Relaxed structures from a DFT study of the C vacancy at the Si core of the basal 90° Shockley partial in SiC (P63mc)

They can include metastable forms and reference structures, such as a clean host or a free molecule. Learned potentials proposed many of the starting structures, and made any amorphous part.

The defect in the dipole's cell (C447Si448, charge +1, net moment 1 μB), relaxed in r2SCAN:
895
Lattice="19.5304 -20.1947 -1.4829 17.7455 20.1947 1.5496 0 0 12.3107" pbc="T T T"
C 7.012 -2.979 -0.084
Si 5.334 -2.253 -0.102
C 19.1 -17.969 -0.024
Si 20.9 -17.345 -0.029
C 20.982 -15.45 -0.007
C 15.687 -15.424 0
Si 17.463 -14.8 0
Si 22.775 -14.827 -0.003
C 17.498 -12.907 0.017
C 22.814 -12.92 0.02
Si 15.736 -12.275 0.02
Si 21.042 -12.285 0.02
Si 26.389 -12.317 0.041
C 10.428 -10.416 0.03
C 15.736 -10.396 0.035
C 21.054 -10.387 0.037
C 26.4 -10.397 0.045
Si 13.963 -9.779 0.037
Si 19.274 -9.758 0.039
Si 24.62 -9.75 0.041
C 8.649 -7.952 0.008
C 29.976 -7.83 0.045
Si 10.421 -7.357 0.04
C 31.815 -5.318 0.026
Si 6.936 -4.852 -0.032
Si 28.21 -4.623 0.032
C 33.733 -2.811 0.002
C 28.233 -2.662 0.009
Si 26.373 -2.183 -0.009
Si 31.967 -2.154 -0.008
C 13.943 -7.901 0.052
C 19.254 -7.86 0.055
C 24.62 -7.829 0.051
Si 15.698 -7.258 0.058
Si 21.026 -7.227 0.055
Si 26.404 -7.19 0.051
C 10.414 -5.508 0.061
C 15.648 -5.374 0.079
C 20.975 -5.333 0.071
C 26.399 -5.262 0.053
Si 12.14 -4.819 0.082
Si 17.395 -4.726 0.08
Si 22.742 -4.686 0.07
C 12.085 -2.934 0.127
C 17.281 -2.833 0.1
C 22.629 -2.791 0.09
Si 15.483 -2.218 0.115
Si 20.794 -2.181 0.094
C 15.257 -0.333 0.142
C 20.576 -0.297 0.113
Si 18.766 0.328 0.113
Si 10.321 -2.408 0.154
Si 13.427 0.279 0.191
C 9.898 -0.574 0.45
C 8.309 -0.558 1.099
C 4.437 -2.874 1.449
Si 7.891 -2.391 1.441
C 2.929 -0.317 1.417
C 29.658 -0.212 1.42
Si 4.758 0.293 1.367
C 4.936 2.184 1.431
Si 6.777 2.767 1.437
Si 18.247 -17.331 1.519
C 23.655 -15.47 1.532
C 18.327 -15.439 1.536
Si 14.84 -14.768 1.544
Si 20.11 -14.81 1.536
Si 7.768 -7.349 1.541
C 7.781 -5.494 1.522
C 31.015 -2.771 1.547
Si 2.713 -2.213 1.454
Si 34.672 -2.186 1.536
Si 29.24 -2.072 1.539
C 34.874 -0.291 1.505
Si 36.682 0.334 1.511
Si 31.438 0.383 1.48
C 31.588 2.273 1.533
Si 33.364 2.884 1.533
C 6.819 4.676 1.492
C 12.208 9.776 1.547
Si 10.432 10.432 1.539
Si 15.777 10.408 1.549
C 15.801 12.31 1.53
C 21.101 12.286 1.535
Si 17.586 12.933 1.528
Si 22.873 12.889 1.537
Si 12.245 12.97 1.525
C 17.645 14.826 1.508
C 22.91 14.765 1.513
Si 14.103 15.484 1.506
Si 19.437 15.453 1.503
C 19.554 17.35 1.473
Si 17.811 17.996 1.476
C 14.859 -12.889 1.559
C 20.151 -12.911 1.555
C 25.488 -12.945 1.573
Si 13.093 -12.268 1.562
Si 18.383 -12.28 1.559
Si 23.712 -12.295 1.564
C 13.088 -10.404 1.574
C 18.39 -10.391 1.575
C 23.727 -10.387 1.577
Si 11.313 -9.806 1.572
Si 16.614 -9.763 1.578
Si 27.293 -9.752 1.587
Si 21.946 -9.75 1.578
C 11.303 -7.945 1.579
C 16.591 -7.873 1.594
C 21.937 -7.84 1.591
C 27.3 -7.82 1.59
Si 13.055 -7.298 1.593
Si 18.355 -7.24 1.596
Si 23.717 -7.201 1.591
Si 29.087 -7.185 1.587
C 13.021 -5.425 1.617
C 18.301 -5.352 1.614
C 23.687 -5.285 1.6
C 29.106 -5.251 1.579
Si 9.544 -4.917 1.602
Si 14.754 -4.752 1.623
Si 20.058 -4.709 1.613
Si 30.938 -4.672 1.568
Si 25.47 -4.627 1.585
C 19.941 -2.816 1.63
C 25.416 -2.656 1.572
Si 18.128 -2.199 1.638
Si 23.522 -2.127 1.602
C 23.308 -0.247 1.624
Si 21.446 0.356 1.632
C 10.509 2.084 1.645
C 15.937 2.203 1.641
C 21.247 2.24 1.63
Si 12.302 2.768 1.642
Si 17.697 2.841 1.629
Si 22.969 2.909 1.641
Si 28.175 3.046 1.573
C 12.236 4.672 1.6
C 17.613 4.729 1.605
C 22.915 4.781 1.614
C 28.177 4.88 1.569
Si 8.626 5.285 1.558
Si 14.019 5.331 1.598
Si 19.375 5.371 1.603
Si 24.66 5.438 1.606
Si 29.95 5.457 1.562
C 8.636 7.218 1.551
C 13.992 7.239 1.575
C 19.339 7.262 1.582
C 24.643 7.304 1.585
C 29.954 7.321 1.572
Si 12.204 7.862 1.566
Si 17.557 7.882 1.576
Si 22.867 7.9 1.583
Si 28.179 7.923 1.574
C 17.551 9.773 1.556
C 22.857 9.769 1.565
Si 21.089 10.4 1.557
Si 26.397 10.382 1.571
C 9.559 -3.087 1.665
C 14.654 -2.859 1.652
Si 12.868 -2.26 1.676
C 17.924 -0.314 1.653
Si 16.106 0.31 1.671
C 26.429 2.405 1.667
C 12.578 -0.378 1.757
Si 10.705 0.185 1.889
Si 26.822 0.645 2.018
Si 7.491 0.207 2.747
C 5.618 -0.359 2.878
Si 28.935 0.576 2.938
Si 20.901 -17.344 3.05
Si 6.936 -4.852 3.046
C 7.012 -2.979 2.994
Si 5.333 -2.253 2.976
C 32.256 -0.267 3.023
Si 2.071 0.322 2.966
Si 34.048 0.349 3.049
C 7.684 2.105 2.967
C 2.238 2.214 2.988
Si 4.054 2.826 2.979
Si 5.929 5.332 3.032
C 14.978 14.84 3.048
C 20.29 14.809 3.047
Si 22.071 15.424 3.043
Si 16.781 15.465 3.044
C 16.895 17.364 3.021
C 19.102 -17.969 3.056
C 15.691 -15.422 3.079
C 20.982 -15.45 3.071
Si 17.465 -14.798 3.079
Si 22.775 -14.826 3.075
C 17.5 -12.905 3.095
C 22.814 -12.919 3.098
Si 15.738 -12.272 3.1
Si 21.042 -12.284 3.097
Si 26.388 -12.316 3.119
C 10.429 -10.415 3.109
C 15.737 -10.394 3.114
C 21.054 -10.386 3.113
C 26.399 -10.396 3.122
Si 13.964 -9.777 3.116
Si 19.274 -9.756 3.116
Si 24.621 -9.746 3.118
C 8.649 -7.952 3.087
C 13.943 -7.9 3.131
C 19.256 -7.858 3.132
C 24.62 -7.823 3.128
C 29.978 -7.831 3.126
Si 10.421 -7.357 3.118
Si 15.698 -7.258 3.136
Si 21.029 -7.224 3.133
Si 26.402 -7.174 3.126
C 10.414 -5.508 3.139
C 20.982 -5.328 3.146
C 31.82 -5.322 3.109
C 26.39 -5.235 3.128
Si 22.751 -4.677 3.143
Si 28.193 -4.58 3.112
C 22.654 -2.776 3.147
C 33.744 -2.815 3.082
C 28.19 -2.598 3.087
Si 31.983 -2.155 3.076
C 34.207 2.24 3.069
C 29.038 2.428 3.089
Si 9.543 2.691 3.136
Si 30.791 2.964 3.082
C 9.527 4.626 3.115
C 14.934 4.71 3.143
C 20.274 4.742 3.146
C 25.544 4.841 3.15
C 30.821 4.829 3.095
Si 11.319 5.295 3.129
Si 16.707 5.355 3.139
Si 22.025 5.395 3.149
Si 27.298 5.477 3.116
C 11.31 7.219 3.107
C 16.671 7.253 3.118
C 21.994 7.276 3.126
C 27.294 7.332 3.114
Si 9.53 7.862 3.091
Si 14.884 7.872 3.111
Si 20.217 7.889 3.119
Si 25.518 7.918 3.122
C 9.538 9.787 3.078
C 14.883 9.772 3.091
C 20.207 9.771 3.099
C 25.51 9.775 3.112
Si 13.106 10.414 3.084
Si 18.438 10.406 3.092
Si 23.737 10.39 3.102
C 13.128 12.327 3.067
C 18.458 12.301 3.071
C 23.74 12.261 3.082
Si 14.922 12.943 3.066
Si 20.235 12.921 3.07
C 15.648 -5.374 3.157
Si 12.14 -4.819 3.16
Si 17.395 -4.726 3.157
C 12.085 -2.934 3.205
C 17.281 -2.834 3.176
Si 10.321 -2.408 3.232
Si 15.483 -2.218 3.191
Si 20.81 -2.18 3.161
Si 26.262 -2.063 3.169
C 15.256 -0.334 3.218
C 20.61 -0.296 3.173
Si 18.782 0.328 3.181
Si 24.069 0.39 3.216
C 13.245 2.17 3.193
C 18.606 2.218 3.17
C 23.863 2.274 3.176
Si 15.017 2.819 3.175
Si 20.353 2.857 3.168
Si 25.556 2.989 3.202
C 25.859 -0.216 3.323
Si 13.427 0.278 3.269
C 9.897 -0.574 3.527
C 8.309 -0.558 4.177
Si 4.757 0.293 4.446
C 4.437 -2.874 4.527
Si 7.891 -2.391 4.519
Si 2.713 -2.213 4.533
C 2.927 -0.317 4.496
C 29.667 -0.197 4.471
C 4.936 2.184 4.509
Si 6.776 2.767 4.515
C 18.003 19.893 4.533
Si 18.245 -17.331 4.599
C 23.655 -15.47 4.61
C 18.327 -15.44 4.615
Si 14.833 -14.775 4.62
Si 20.11 -14.81 4.614
C 14.856 -12.893 4.635
C 20.151 -12.911 4.633
Si 13.092 -12.27 4.641
Si 18.383 -12.28 4.637
Si 23.712 -12.294 4.641
Si 7.768 -7.349 4.619
C 7.781 -5.494 4.6
Si 30.933 -4.666 4.644
C 31.009 -2.764 4.621
Si 34.675 -2.187 4.617
Si 29.227 -2.055 4.601
C 34.882 -0.291 4.593
Si 36.685 0.334 4.594
Si 31.445 0.387 4.556
C 31.596 2.277 4.61
Si 33.369 2.886 4.613
Si 28.171 3.036 4.639
C 6.818 4.676 4.57
C 28.179 4.877 4.642
Si 8.626 5.286 4.636
Si 29.951 5.458 4.637
C 8.635 7.219 4.629
C 29.954 7.324 4.649
Si 12.204 7.862 4.644
C 12.208 9.776 4.625
C 17.551 9.773 4.634
C 22.857 9.77 4.644
Si 10.432 10.433 4.618
Si 15.777 10.407 4.627
Si 21.089 10.4 4.635
Si 26.397 10.381 4.65
C 15.801 12.31 4.608
C 21.1 12.286 4.613
Si 17.586 12.932 4.606
Si 22.872 12.889 4.615
Si 12.247 12.968 4.606
C 17.645 14.825 4.586
C 22.909 14.765 4.591
Si 14.107 15.481 4.586
Si 19.437 15.453 4.581
C 19.554 17.35 4.551
Si 17.812 17.996 4.555
C 25.487 -12.945 4.65
C 13.088 -10.406 4.652
C 18.39 -10.391 4.652
C 23.726 -10.386 4.654
Si 11.313 -9.807 4.651
Si 16.615 -9.763 4.656
Si 21.944 -9.752 4.655
Si 27.292 -9.748 4.663
C 11.303 -7.946 4.658
C 16.591 -7.873 4.672
C 21.932 -7.846 4.669
C 27.298 -7.814 4.663
Si 13.055 -7.298 4.672
Si 18.355 -7.24 4.674
Si 23.71 -7.205 4.67
Si 29.084 -7.176 4.661
C 13.021 -5.425 4.695
C 18.302 -5.352 4.69
C 23.673 -5.301 4.679
C 29.099 -5.238 4.65
Si 9.544 -4.917 4.68
Si 14.754 -4.752 4.7
Si 20.06 -4.709 4.688
Si 25.452 -4.639 4.682
C 9.559 -3.087 4.742
C 14.654 -2.859 4.729
C 19.947 -2.815 4.7
C 25.368 -2.736 4.697
Si 18.132 -2.199 4.711
Si 23.501 -2.148 4.704
C 17.93 -0.314 4.721
C 23.241 -0.269 4.743
Si 16.109 0.31 4.744
Si 21.43 0.345 4.726
C 10.509 2.084 4.723
C 15.938 2.203 4.718
C 21.248 2.234 4.708
C 26.433 2.395 4.728
Si 12.302 2.768 4.719
Si 17.698 2.84 4.706
Si 22.981 2.884 4.715
C 12.236 4.672 4.677
C 17.613 4.728 4.682
C 22.919 4.765 4.688
Si 14.019 5.331 4.675
Si 19.376 5.369 4.68
Si 24.659 5.438 4.688
C 13.992 7.239 4.653
C 19.339 7.261 4.66
C 24.642 7.304 4.665
Si 17.557 7.882 4.654
Si 22.867 7.901 4.662
Si 28.18 7.925 4.654
Si 12.869 -2.261 4.753
C 12.578 -0.378 4.834
Si 10.705 0.185 4.966
Si 26.647 0.555 4.952
Si 7.492 0.207 5.825
Si 28.841 0.551 5.94
C 5.619 -0.359 5.955
Si 2.07 0.322 6.046
C 7.684 2.105 6.044
C 19.097 -17.969 6.136
Si 20.898 -17.345 6.129
C 20.981 -15.45 6.15
Si 6.936 -4.852 6.124
C 7.012 -2.979 6.071
Si 5.334 -2.253 6.054
C 32.243 -0.265 6.107
Si 34.039 0.35 6.131
C 2.237 2.214 6.067
C 34.205 2.24 6.15
Si 4.054 2.826 6.057
Si 5.929 5.332 6.11
C 13.129 12.326 6.147
C 18.458 12.301 6.149
Si 14.923 12.942 6.144
Si 20.235 12.92 6.148
C 14.979 14.839 6.128
C 20.29 14.809 6.125
Si 22.071 15.424 6.121
Si 16.782 15.465 6.123
C 16.898 17.363 6.1
C 15.684 -15.426 6.156
Si 17.46 -14.801 6.156
Si 22.775 -14.827 6.152
C 17.498 -12.908 6.173
C 22.814 -12.92 6.175
Si 15.735 -12.276 6.177
Si 21.041 -12.285 6.175
Si 26.389 -12.316 6.196
C 10.428 -10.42 6.188
C 15.736 -10.397 6.192
C 21.053 -10.389 6.191
C 26.399 -10.396 6.199
Si 13.963 -9.78 6.195
Si 19.273 -9.759 6.194
Si 24.62 -9.748 6.196
C 8.649 -7.953 6.164
C 13.943 -7.901 6.209
C 19.253 -7.861 6.21
C 24.617 -7.828 6.206
C 29.975 -7.828 6.201
Si 10.421 -7.357 6.196
Si 15.698 -7.258 6.214
Si 21.024 -7.229 6.211
Si 26.401 -7.18 6.205
C 10.414 -5.508 6.217
C 15.648 -5.374 6.234
C 20.973 -5.336 6.224
C 26.388 -5.257 6.211
C 31.816 -5.32 6.185
Si 12.141 -4.819 6.237
Si 17.396 -4.726 6.233
Si 22.741 -4.691 6.223
Si 28.184 -4.581 6.185
C 22.627 -2.795 6.237
C 33.738 -2.814 6.159
C 28.175 -2.604 6.159
Si 20.796 -2.184 6.243
Si 31.974 -2.154 6.152
C 18.603 2.217 6.247
C 29.006 2.396 6.155
Si 9.544 2.691 6.214
Si 20.351 2.856 6.243
Si 30.768 2.946 6.152
C 9.527 4.626 6.192
C 14.934 4.71 6.22
C 20.273 4.741 6.222
C 25.544 4.829 6.227
C 30.811 4.816 6.169
Si 11.319 5.295 6.206
Si 16.707 5.355 6.216
Si 22.027 5.387 6.223
Si 27.298 5.469 6.191
C 11.31 7.219 6.184
C 16.67 7.253 6.195
C 21.995 7.27 6.202
C 27.294 7.326 6.192
Si 9.53 7.863 6.168
Si 14.884 7.872 6.189
Si 20.218 7.887 6.196
Si 25.519 7.912 6.202
C 9.537 9.788 6.156
C 14.883 9.772 6.169
C 20.208 9.77 6.177
C 25.511 9.771 6.191
Si 13.106 10.414 6.162
Si 18.438 10.405 6.17
Si 23.738 10.388 6.18
C 23.74 12.26 6.159
C 12.086 -2.934 6.283
C 17.284 -2.833 6.251
Si 10.322 -2.408 6.309
Si 15.484 -2.218 6.267
Si 26.232 -2.079 6.255
C 15.258 -0.333 6.293
C 20.577 -0.301 6.255
Si 13.428 0.278 6.345
Si 18.768 0.326 6.26
Si 24.046 0.374 6.311
C 13.244 2.17 6.27
C 23.863 2.262 6.257
Si 15.017 2.818 6.252
Si 25.564 2.971 6.267
C 25.843 -0.224 6.438
C 9.898 -0.574 6.605
C 8.31 -0.558 7.255
C 29.6 -0.198 7.524
Si 4.758 0.293 7.523
C 4.437 -2.875 7.605
Si 7.891 -2.391 7.596
Si 2.714 -2.213 7.611
C 2.929 -0.317 7.574
Si 31.394 0.386 7.622
C 4.936 2.184 7.587
Si 6.777 2.767 7.593
C 6.819 4.676 7.647
C 19.554 17.351 7.63
Si 17.811 17.996 7.634
C 18.001 19.893 7.616
Si 18.237 -17.334 7.677
C 23.655 -15.471 7.687
C 18.322 -15.442 7.692
Si 14.826 -14.78 7.698
Si 20.107 -14.812 7.692
C 14.853 -12.898 7.713
C 20.149 -12.913 7.711
C 25.487 -12.945 7.728
Si 13.088 -12.278 7.718
Si 18.382 -12.283 7.714
Si 23.712 -12.296 7.719
C 13.087 -10.411 7.73
C 18.389 -10.393 7.73
C 23.726 -10.389 7.731
Si 11.313 -9.808 7.728
Si 16.614 -9.765 7.734
Si 21.942 -9.755 7.733
Si 27.292 -9.752 7.74
C 11.304 -7.947 7.735
C 16.59 -7.875 7.75
C 21.929 -7.85 7.747
C 27.298 -7.822 7.742
Si 7.768 -7.35 7.696
Si 13.055 -7.298 7.749
Si 23.707 -7.212 7.747
Si 29.082 -7.178 7.737
C 7.781 -5.495 7.678
C 29.095 -5.241 7.726
Si 30.927 -4.665 7.719
C 30.996 -2.763 7.696
Si 34.668 -2.186 7.694
Si 29.207 -2.059 7.669
C 34.863 -0.291 7.679
Si 36.676 0.334 7.676
C 31.577 2.272 7.684
Si 33.355 2.882 7.689
Si 28.157 3.015 7.712
C 28.174 4.86 7.719
Si 8.626 5.285 7.713
Si 29.944 5.448 7.713
C 8.635 7.218 7.706
C 13.991 7.239 7.73
C 19.338 7.261 7.736
C 24.644 7.291 7.747
C 29.952 7.315 7.726
Si 12.204 7.862 7.721
Si 17.557 7.882 7.731
Si 22.869 7.895 7.738
Si 28.178 7.917 7.733
C 12.207 9.777 7.703
C 17.551 9.772 7.712
C 22.858 9.766 7.72
Si 10.431 10.434 7.694
Si 15.777 10.407 7.705
Si 21.09 10.399 7.712
Si 26.398 10.379 7.727
C 15.801 12.31 7.687
C 21.101 12.284 7.691
Si 17.586 12.932 7.684
Si 22.873 12.888 7.693
Si 12.245 12.97 7.682
C 17.646 14.825 7.665
C 22.909 14.764 7.669
Si 14.103 15.483 7.663
Si 19.437 15.453 7.659
Si 18.354 -7.242 7.752
C 13.022 -5.425 7.772
C 18.299 -5.353 7.769
C 23.666 -5.311 7.759
Si 9.544 -4.917 7.757
Si 14.755 -4.752 7.778
Si 20.056 -4.712 7.767
Si 25.445 -4.656 7.756
C 9.559 -3.087 7.82
C 14.655 -2.859 7.806
C 19.939 -2.818 7.782
C 25.347 -2.758 7.776
Si 12.87 -2.26 7.83
Si 18.127 -2.199 7.791
Si 23.483 -2.159 7.783
C 17.918 -0.314 7.801
C 23.195 -0.282 7.818
Si 16.104 0.31 7.823
Si 21.4 0.342 7.8
C 10.509 2.084 7.8
C 15.935 2.203 7.795
C 21.242 2.232 7.785
C 26.42 2.378 7.81
Si 12.303 2.768 7.797
Si 17.695 2.84 7.782
Si 22.977 2.881 7.788
C 12.236 4.672 7.754
C 17.612 4.728 7.759
C 22.917 4.761 7.766
Si 14.019 5.331 7.753
Si 19.374 5.37 7.756
Si 24.663 5.419 7.768
C 12.579 -0.378 7.912
Si 10.706 0.185 8.043
Si 26.595 0.535 8.062
Si 7.492 0.207 8.902
C 5.619 -0.359 9.033
Si 28.772 0.541 9.014
C 7.012 -2.979 9.149
Si 5.334 -2.253 9.131
Si 2.072 0.322 9.122
C 7.684 2.105 9.122
C 2.238 2.213 9.144
Si 4.054 2.826 9.134
C 19.097 -17.97 9.21
Si 20.898 -17.345 9.204
C 20.981 -15.451 9.226
C 15.679 -15.429 9.234
Si 17.457 -14.803 9.234
Si 22.775 -14.827 9.23
C 8.649 -7.953 9.241
Si 6.936 -4.852 9.201
C 33.728 -2.808 9.236
C 28.16 -2.614 9.236
Si 31.958 -2.154 9.226
C 32.177 -0.261 9.194
Si 34.008 0.35 9.213
C 34.19 2.238 9.228
C 28.992 2.378 9.231
Si 30.751 2.938 9.227
C 30.803 4.808 9.247
Si 5.929 5.331 9.188
Si 9.53 7.862 9.245
C 9.537 9.786 9.233
C 14.883 9.772 9.247
Si 13.106 10.414 9.239
Si 18.438 10.406 9.247
C 13.128 12.327 9.224
C 18.459 12.301 9.227
C 23.741 12.259 9.237
Si 14.922 12.944 9.222
Si 20.236 12.92 9.225
C 14.977 14.841 9.205
C 20.29 14.809 9.203
Si 22.072 15.423 9.199
Si 16.78 15.466 9.2
C 16.893 17.365 9.178
C 17.496 -12.909 9.251
C 22.814 -12.921 9.253
Si 15.733 -12.278 9.254
Si 21.041 -12.286 9.253
Si 26.389 -12.317 9.274
C 10.429 -10.42 9.263
C 15.736 -10.399 9.27
C 21.053 -10.39 9.269
C 26.4 -10.398 9.277
Si 13.963 -9.78 9.271
Si 19.273 -9.759 9.272
Si 24.619 -9.751 9.274
C 13.943 -7.902 9.286
C 19.252 -7.862 9.287
C 24.617 -7.832 9.284
C 29.976 -7.831 9.276
Si 10.422 -7.357 9.273
Si 15.698 -7.258 9.291
Si 21.023 -7.23 9.288
Si 26.401 -7.189 9.283
C 10.414 -5.508 9.294
C 15.648 -5.374 9.312
C 20.971 -5.336 9.303
C 26.386 -5.266 9.288
C 31.814 -5.318 9.261
Si 12.141 -4.819 9.315
Si 17.395 -4.726 9.312
Si 22.739 -4.694 9.303
Si 28.18 -4.589 9.259
C 17.281 -2.833 9.331
C 22.624 -2.796 9.324
Si 15.483 -2.218 9.347
Si 20.789 -2.183 9.324
Si 26.21 -2.095 9.312
C 20.559 -0.301 9.335
Si 18.757 0.326 9.339
C 13.244 2.17 9.348
C 18.598 2.218 9.324
C 23.847 2.254 9.337
Si 9.544 2.691 9.291
Si 15.017 2.818 9.33
Si 20.345 2.858 9.317
C 9.527 4.626 9.27
C 14.934 4.71 9.298
C 20.271 4.742 9.298
C 25.547 4.797 9.319
Si 11.319 5.295 9.284
Si 16.707 5.355 9.294
Si 22.022 5.393 9.295
Si 27.297 5.447 9.272
C 11.31 7.219 9.262
C 16.671 7.253 9.273
C 21.993 7.274 9.277
C 27.294 7.31 9.272
Si 14.884 7.872 9.266
Si 20.217 7.889 9.272
Si 25.521 7.909 9.279
C 20.207 9.77 9.254
C 25.512 9.769 9.267
Si 23.739 10.386 9.257
C 12.086 -2.934 9.36
Si 10.322 -2.408 9.387
C 15.257 -0.333 9.373
Si 13.427 0.279 9.424
Si 23.99 0.362 9.369
Si 25.562 2.924 9.358
C 25.758 -0.262 9.518
C 9.898 -0.574 9.682
C 8.31 -0.558 10.332
Si 4.759 0.293 10.601
C 4.437 -2.875 10.682
Si 7.891 -2.391 10.674
Si 2.714 -2.213 10.687
Si 29.196 -2.072 10.745
C 2.93 -0.317 10.65
C 34.868 -0.292 10.742
C 29.445 -0.182 10.663
Si 36.678 0.334 10.746
Si 31.341 0.396 10.724
C 4.936 2.184 10.664
Si 6.777 2.767 10.67
C 6.819 4.676 10.725
C 17.645 14.826 10.742
C 22.91 14.764 10.746
Si 14.1 15.485 10.739
Si 19.437 15.453 10.736
C 19.554 17.35 10.707
Si 17.811 17.996 10.711
C 18.003 19.892 10.69
Si 18.241 -17.333 10.751
C 23.655 -15.471 10.764
C 18.324 -15.442 10.768
Si 14.826 -14.783 10.777
Si 20.108 -14.812 10.769
C 14.851 -12.9 10.791
C 20.15 -12.912 10.789
C 25.488 -12.946 10.806
Si 13.088 -12.275 10.793
Si 18.382 -12.282 10.791
Si 23.712 -12.296 10.797
C 13.087 -10.409 10.805
C 18.389 -10.393 10.808
C 23.726 -10.389 10.81
Si 11.313 -9.807 10.804
Si 16.614 -9.764 10.81
Si 21.943 -9.755 10.81
Si 27.293 -9.754 10.819
C 11.303 -7.946 10.812
C 16.591 -7.874 10.827
C 21.93 -7.849 10.824
C 27.299 -7.824 10.82
Si 7.768 -7.35 10.773
Si 13.055 -7.298 10.826
Si 18.354 -7.241 10.829
Si 23.707 -7.215 10.825
Si 29.085 -7.186 10.812
C 7.781 -5.495 10.755
C 13.021 -5.425 10.85
C 18.299 -5.353 10.847
C 23.667 -5.312 10.838
C 29.1 -5.252 10.798
Si 9.544 -4.917 10.835
Si 20.056 -4.711 10.847
Si 25.448 -4.676 10.831
Si 30.927 -4.664 10.795
C 25.354 -2.768 10.848
C 30.989 -2.754 10.77
Si 34.667 -2.186 10.769
C 31.558 2.272 10.767
Si 33.346 2.879 10.768
Si 28.146 2.957 10.799
C 12.236 4.671 10.832
C 17.612 4.728 10.837
C 22.911 4.779 10.836
C 28.164 4.822 10.803
Si 8.626 5.285 10.791
Si 14.019 5.331 10.831
Si 19.374 5.371 10.834
Si 24.66 5.429 10.84
Si 29.935 5.431 10.792
C 8.636 7.218 10.784
C 13.992 7.239 10.808
C 19.338 7.262 10.814
C 24.643 7.297 10.819
C 29.947 7.304 10.805
Si 12.204 7.862 10.799
Si 17.557 7.882 10.809
Si 22.867 7.897 10.815
Si 28.178 7.917 10.807
C 12.208 9.776 10.78
C 17.55 9.773 10.789
C 22.857 9.767 10.798
Si 10.432 10.432 10.77
Si 15.777 10.408 10.783
Si 21.089 10.399 10.79
Si 26.398 10.379 10.804
C 15.801 12.31 10.764
C 21.101 12.285 10.769
Si 17.586 12.933 10.762
Si 22.873 12.888 10.77
Si 12.245 12.971 10.759
Si 14.754 -4.752 10.856
C 9.559 -3.087 10.897
C 14.654 -2.859 10.885
C 19.939 -2.817 10.865
Si 12.869 -2.26 10.908
Si 18.126 -2.199 10.871
Si 23.476 -2.151 10.866
C 17.92 -0.313 10.886
C 23.164 -0.275 10.892
Si 16.104 0.31 10.904
Si 21.383 0.346 10.877
C 10.509 2.084 10.878
C 15.936 2.203 10.874
C 21.235 2.237 10.861
C 26.422 2.267 10.93
Si 12.303 2.768 10.875
Si 17.696 2.84 10.862
Si 22.96 2.908 10.854
C 12.579 -0.378 10.99
Si 10.705 0.185 11.121
Si 26.249 0.334 11.302
Si 7.492 0.207 11.98
C 5.619 -0.359 12.111
C 32.216 -0.265 12.243
Si 2.072 0.322 12.198
C 7.684 2.105 12.2
C 2.238 2.213 12.22
Si 4.054 2.826 12.212
Si 34.027 0.349 12.274
Si 28.761 0.516 12.27
C 34.197 2.238 12.3
C 28.977 2.358 12.338
Si 30.752 2.928 12.317
C 9.527 4.626 12.348
C 30.797 4.801 12.33
Si 5.929 5.331 12.265
Si 27.299 5.463 12.343
C 11.31 7.219 12.339
C 27.295 7.321 12.345
Si 9.531 7.862 12.323
Si 14.884 7.872 12.344
C 9.538 9.786 12.31
C 14.883 9.772 12.324
C 20.207 9.771 12.332
C 25.512 9.772 12.344
Si 13.106 10.414 12.317
Si 18.438 10.406 12.325
Si 23.738 10.388 12.334
C 13.128 12.327 12.3
C 18.458 12.301 12.304
C 23.741 12.26 12.314
Si 14.922 12.944 12.299
Si 20.235 12.92 12.303
C 14.976 14.842 12.281
C 20.29 14.809 12.28
Si 22.072 15.423 12.276
Si 16.78 15.466 12.277
C 16.892 17.364 12.254
Si 24.027 0.485 12.361
C 13.245 2.17 12.426
C 18.602 2.219 12.404
C 23.829 2.336 12.405
Si 9.544 2.691 12.369
Si 15.017 2.819 12.409
Si 20.348 2.861 12.398
Si 25.562 2.971 12.421
C 14.934 4.71 12.376
C 20.272 4.744 12.378
C 25.548 4.827 12.382
Si 11.319 5.295 12.362
Si 16.707 5.355 12.372
Si 22.023 5.394 12.377
C 16.671 7.253 12.351
C 21.994 7.275 12.357
Si 20.217 7.889 12.351
Si 25.52 7.914 12.353
C 18.003 19.892 13.764
